r2SCAN+rVV10 run on (11-28)-oriented YZnGe surface [P63/mmc] finished: work function φ = 3.94 eV
r2SCAN meta-GGA run on Sc2PbS [R-3m] finished: crystal density = 6.40 g/cm³, energy above the lowest-energy combination of other phases = 55 meV per atom, cohesive energy Ec = 4.76 eV/atom, DOS at the Fermi level = 0.74 per eV per atom
r2SCAN+rVV10 run on TlLa4Te3 [Pm-3m] finished: magnetization M = 0.00 Bohr magnetons per atom
r2SCAN meta-GGA run on Sc8RuAg2 [C2/m] finished: formation energy per atom = -0.25 eV/atom
r2SCAN meta-GGA run on ε-indium sulphide finished: magnetization M = 0.00 Bohr magnetons per atom
HSE06 hybrid DFT run on Sc3AlO6 [Ia-3] finished: optical permittivity ε_opt = 3.74, lowest zone-centre optical mode frequency = 183 cm⁻¹, max. Gamma-point phonon frequency (incl. LO/TO splitting) = 751 cm⁻¹, average frequency of the IR-active modes = 380 cm⁻¹
r2SCAN meta-GGA run on (30-31)-oriented ErMgTl surface [P-62m] finished: E_surf = 1.17 J/m2
HSE06+D3 run on HgCd2Te3 [Imm2] finished: average volume per atom = 33.5 A^3/atom
Boltzmann equation in r2SCAN+U, with Cu's mass set to 16 run on delafossite cuprous ferrite [R-3m], temperature: 300, mass of: Cu, mass: 16.0 (remark: without scattering by spins) finished: Tr(κph)/3 at T = 300 K from the phonon Boltzmann equation at the r2SCAN+U level, with one atomic species assigned a different mass = 24.15 W m⁻¹ K⁻¹, largest eigenvalue of the κl tensor at 300 K (Peierls–Boltzmann equation, r2SCAN+U, mass of one species rescaled) = 28.84 W m⁻¹ K⁻¹, smallest principal value of the lattice thermal conductivity tensor at 300 K from the Boltzmann transport equation with r²SCAN+U and a modified mass for one element = 21.81 W m⁻¹ K⁻¹, r²SCAN+U Boltzmann-transport phonon thermal conductivity anisotropy factor (maximum/minimum) at 300 K with one element's atomic mass altered = 1.32, directionally averaged lattice thermal conductivity of the isotopically pure crystal at 300 K from the Boltzmann transport equation using r²SCAN+U, with an altered atomic mass for one element = 24.29 W m⁻¹ K⁻¹, a-axis lattice thermal conductivity at 300 K (BTE, r2SCAN+U, atomic mass of one element modified) = 21.81 W m⁻¹ K⁻¹
AMSET without the carriers' screening of phonons (r2SCAN's bands fitted to HSE06's, with spin-orbit coupling) run on anti-Ruddlesden–Popper Ca4Bi2O finished: p-type carrier mobility at 600 K computed with AMSET = 31 cm²/Vs, p-type PF_max (AMSET, 600 K) = 6.1 μW/(cm K²), AMSET thermopower at 600 K for 10¹⁹ cm⁻³ hole doping = 281 μV/K, maximum p-type thermoelectric figure of merit at 600 K (assumed κL) = 0.28, hole mobility μh at 600 K along the second-highest-mobility axis (AMSET) = 35 cm²/Vs, intrinsic hole–polar-phonon scattering rate at 600 K = 178.4 per ps
HSE06 hybrid DFT run on CuIn3Sb2Te2 [P-4m2] finished: magnetization M = 0.00 Bohr magnetons per atom
r2SCAN+rVV10 run on Sr14Sn3As12 [R3] finished: phonon thermal conductivity κph in the direction where it is highest, from the Boltzmann equation with r2SCAN at 300 K = 1.02 W m⁻¹ K⁻¹
r2SCAN+rVV10 run on Rb4P2Se9 [C2/c] finished: phonon thermal conductivity κph in the direction where it is highest, from the Boltzmann equation with r2SCAN at 300 K = 0.40 W m⁻¹ K⁻¹
r2SCAN meta-GGA run on GaTi3N2 [P63/mmc] finished: shear modulus G = 128 GPa, E-modulus = 315 GPa
Boltzmann equation in r2SCAN run on Mg3Nb2O8 [C2/m] finished: relative coherence contribution to the lattice thermal conductivity at 300 K (BTE, r2SCAN) = 4.16 %, lattice thermal conductivity anisotropy ratio κ_max/κ_min at 300 K (BTE, r2SCAN) = 1.21, lowest directional κL at 300 K (r2SCAN) = 9.60 W m⁻¹ K⁻¹, mean relative phonon linewidth at 300 K (BTE, r2SCAN) = 1.53 %, lattice thermal conductivity (κxx + κyy + κzz)/3 at 300 K (r2SCAN, BTE) = 10.67 W m⁻¹ K⁻¹
HSE06 hybrid DFT run on V2WO8 [Cm] finished: calculated direct band gap = 3.01 eV
r2SCAN with the gap of HSE06, with independent particles run on γ-tellurium dioxide finished: k (film, λ = 532 nm) = 0.00, refractive index n of the film at 532 nm = 2.20
r2SCAN meta-GGA run on PrRuSi [Pnma] finished: formation energy per atom = -0.71 eV/atom
r2SCAN+rVV10 run on (100)-oriented BaLa2O4 surface [Pnma] finished: E_surf = 0.97 J/m2
r2SCAN, with a core hole run on Cu6Mn9O20 [P-1], element: O finished: mean O 1s BE (with core hole) = 529.75 eV, range of O 1s core-level binding energies across sites = 0.63 eV
r2SCAN meta-GGA run on Ni3PtAl4 [P4/mmm] finished: average volume per atom = 12.4 A^3/atom
r2SCAN meta-GGA run on Sc4Pt3Ga [R-3m] finished: width of the photon-energy interval showing hyperbolic behaviour = 0.00 eV, CIELAB chroma = 16.3, L* = 69, color coordinate a* = 7, CIE b* = 15, plasma energy (minimum over polarisation directions) = 3.75 eV
r2SCAN+rVV10 run on In2GeTe4 [I-4] finished: formation energy per atom = -0.22 eV/atom
r2SCAN meta-GGA run on NaAcS2 [I41/amd] finished: bulk modulus B0 = 41 GPa
r2SCAN+rVV10 run on (100)-oriented Tm2Hg surface [Pnma] finished: E_surf = 1.55 J/m2
r2SCAN+rVV10 run on Zr4GeTe5 [C2/m] finished: magnetization M = 0.00 Bohr magnetons per atom
perturbation theory for the dielectric response (r2SCAN) run on ordered Hg0.5Zn0.5Te [I-42d] finished: high-frequency relative permittivity used in polaron modelling = 10.34
r2SCAN+rVV10 run on RhTh3Te2 [P4/mmm] (remark: the magnetic order is undecided) finished: max. atomic moment = 0.23 μ_B, net magnetization = 0.09 T, spin polarization ratio at the Fermi energy (absolute value) = 16 %, energy by which FM order is favored over the best competing order = 1 meV per magnetic atom
r2SCAN meta-GGA run on Al4SnO8 [C2/m] finished: r2SCAN-BTE κl ∥ a at 300 K = 14.01 W m⁻¹ K⁻¹, b-axis κl at T = 300 K obtained by solving the BTE with the r²SCAN functional = 30.85 W m⁻¹ K⁻¹, lattice thermal conductivity along the c axis at 300 K (BTE, r2SCAN) = 17.06 W m⁻¹ K⁻¹, r2SCAN BTE mean free path Λ50 at 50% thermal conductivity accumulation at 300 K = 50.3 nm, average lattice thermal conductivity κL at 300 K without isotope scattering (Boltzmann transport equation, r2SCAN) = 21.25 W m⁻¹ K⁻¹, τ_4ph⁻¹/τ_tot⁻¹ for heat-carrying modes (r2SCAN-BTE, T = 300 K) = 3.6 %
r2SCAN meta-GGA run on (101)-oriented Sr3Ga3N5 surface [C2/c] finished: E_surf = 1.04 J/m2
r2SCAN meta-GGA run on Ca7Sb3N2 [I4/mmm] finished: formation energy per atom = -1.24 eV/atom
r2SCAN meta-GGA run on (111)-oriented Sr2Sn3O8 surface [C2/m] finished: E_surf = 1.11 J/m2